Calculated properties

When Pr(ClO3)3·2H2O in P212121 is calculated with r2SCAN+rVV10, the in-plane electron mass is 6.5 m_0, the electron DOS mass mde is 6.3 m_0, the Nc at 300 K is 3.9e+20 cm⁻³, the energy offset of the second conduction band from the first is 0.00 eV, the mh* is 14 m_0 and the density of states effective mass of holes is 17 m_0.
When trigonal Hg2PbFr3F9 in P-3m1, trigonal is calculated with HSE06, the theoretical band gap is 2.7 eV.
We ran r2SCAN on tetragonal ZnNbSc2 in P4/mmm, tetragonal and found that its unscreened intraband plasma energy is 3.92 eV, its minimum unscreened plasma energy over polarizations is 3.31 eV, its energy of the lowest plasmon mode is 15.06 eV, its negative of the ratio of the real to the imaginary part of the permittivity at 633 nm is 0.08, its solar energy absorption of an opaque layer is 40 % and its luminous transmittance T_lum for a 10 nm thin film is 28 %.
We ran r2SCAN on tetragonal Cu3Pt4Ge in I4/mmm, tetragonal and found that its total DOS at the Fermi energy calculated with SOC is 0.36 per eV per atom.
We ran r2SCAN on LaY2Pd9 in R-3m and found that its R(450 nm) is 56 %, its R(550 nm) is 58 %, its R(633 nm) is 60 % and its R(650 nm) is 59 %.
When monoclinic CoLaCa in C2/m, monoclinic is calculated with r2SCAN+rVV10, the average Bader volume per Ca atom is 21.7 Å³, the average Bader volume per La atom is 40.3 Å³ and the average Bader volume per Co atom is 25.0 Å³.
When Y7C2NI12 in P-1 is calculated with r2SCAN+rVV10, the electron effective mass at 7° from [111] is 1.1 m_0, the electron effective mass at 17° from [11−1] is 1.7 m_0 and the electron effective mass at 11° from [1−10] is 14 m_0.
When cubic AlCa2Li in Fm-3m, cubic is calculated with r2SCAN, the unscreened intraband plasma energy is 2.76 eV, the energy of the lowest plasmon mode is 9.70 eV, the solar energy absorption of an opaque layer is 45 %, the luminous transmittance T_lum for a 10 nm thin film is 39 % and the mean imaginary part of the interband dielectric function from 800 to 2500 nm is 32.
When tetragonal CuNi3Mg4 in P4/mmm, tetragonal is calculated with r2SCAN, the average volume per atom is 14 Å³/atom.
When PbCuAsS3 in Pmn21 is calculated with r2SCAN, the electron m* (∥ a) is 0.29 m_0, the conduction-band effective mass along c is 0.49 m_0 and the electron mass parallel to the b-axis is 1.7 m_0.
We ran r2SCAN+SOC on Lu2CrH6 in Fm-3m and found that its valence-band spin-splitting energy is 0.00 meV, its valence-band linear Rashba/Dresselhaus spin-splitting coefficient is 0.00 eV Å, its magnitude of the conduction-band spin splitting is 0.00 meV and its conduction-band spin-splitting constant α is 0.00 eV Å.
We ran r2SCAN on monoclinic TiRhPdSe4 in Cm, monoclinic (remark: metallic, and in good metals electrons carry most of the heat) and found that its K/G is 4.85, its speed of sound (longitudinal) is 3.90 km/s, its shear sound velocity is 1.57 km/s, its Debye sound velocity vD is 1.77 km/s, its Debye temperature is 197 K and its minimum lattice thermal conductivity κ_min is 0.54 W/m-K.
We ran r2SCAN on KLiU2S5 in I4/mcm and found that its zz component of the K electric-field-gradient tensor in its principal axis system is -0.65 ×10²¹ V/m², its quadrupole asymmetry parameter for potassium is 0.00, its absolute value of eQV_zz/h at the potassium nucleus is 0.941 MHz, its K NQR frequency ν_NQR (highest line) is 0.470 MHz, its zz component of the Li electric-field-gradient tensor in its principal axis system is -0.075 ×10²¹ V/m² and its quadrupole asymmetry parameter for lithium is 0.00.
When orthorhombic ThAuTlTe3 in Cmcm, orthorhombic is calculated with r2SCAN+rVV10 shifted to the HSE06 gap, the a-axis refractive index at 589 nm is 4.40, the index of refraction along b at a wavelength of 589 nm is 4.10 and the index of refraction along c at a wavelength of 589 nm is 4.15.
We ran r2SCAN on La12Ni6Te in Im-3 and found that its La 5d orbital occupancy per atom is 2.3, its occupied La 5d band centre relative to EF is -1.60 eV, its La 4f orbital occupancy per atom is 0.2, its occupied La 4f band centre relative to EF is -1.49 eV, its Ni 3d orbital occupancy per atom is 8.8 and its occupied Ni 3d band centre relative to EF is -2.14 eV.
When orthorhombic IrRu5V2 in Amm2, orthorhombic is calculated with r2SCAN+SOC, the MAE per unit volume is 0.45 MJ/m³, the MAE is 0.15 meV per magnetic atom and the magnetic polarization J (spin only) is 0.07 T.
We ran r2SCAN on monoclinic Mn3Sc2Si in C2, monoclinic and found that its N(EF) is 0.77 per eV per atom.
We ran r2SCAN shifted to the HSE06 gap on monoclinic Ti2AlCs3O7 in C2/c, monoclinic and found that its direct-transition absorption onset at α = 1 × 10⁴ cm⁻¹ is 6.04 eV, its theoretical blueshift of the absorption onset from the bandgap is 0.13 eV, its direct-transition absorption onset at α = 10 × 10⁴ cm⁻¹ is 6.18 eV, its absorption coefficient at 589 nm from direct transitions is 0.00 per μm and its η_max of an ideal 0.5 μm thick solar cell (direct transitions only) is 0.0 %.
When tetragonal NaIF4 in I4/mcm, tetragonal is calculated with r2SCAN+SOC, the valence-band spin-splitting energy is 0.00 meV, the valence-band linear Rashba/Dresselhaus spin-splitting coefficient is 0.00 eV Å, the conduction-band spin-orbit splitting ΔSO is 0.48 eV, the magnitude of the conduction-band spin splitting is 0.00 meV and the conduction-band spin-splitting constant α is 0.00 eV Å.
When monoclinic PtCoTe4 in C2/m, monoclinic is calculated with r2SCAN+rVV10, the formation energy is -0.3 eV atom⁻¹.
When orthorhombic IrYSb in Pnma, orthorhombic is calculated with r2SCAN, the average Bader volume per Y atom is 15.2 Å³, the average Bader volume per Ir atom is 26.1 Å³ and the average Bader volume per Sb atom is 22.4 Å³.
When monoclinic ZnAgBaF7 in P21/c, monoclinic is calculated with r2SCAN, the E above hull is 22 meV atom⁻¹, the cohesive energy of the solid is 3.78 eV atom⁻¹ and the ρ_calc is 5.34 g/cm³.
When cubic GaHf3 in Pm-3m, cubic is calculated with r2SCAN, the CIELAB lightness L* is 82, the CIELAB a* (+ red, − green) is 1, the CIELAB b* (+ yellow, − blue) is 7 and the C* (CIELAB color) is 7.
When K3MoCl6 in P21/c is calculated with r2SCAN+U+rVV10, the average volume per atom is 27 Å³/atom.